Computed values

At the LAK level, CaY2AlO in No. 123 shows a volume per atom of 21.9 A^3/atom.